## potassium manganese oxide K₂MnO₄ in C2/m
r2SCANh results
electronic band gap (r2SCANh hybrid meta-GGA): 1.33 eV
Eg,dir − Eg (r2SCANh): 0.02 eV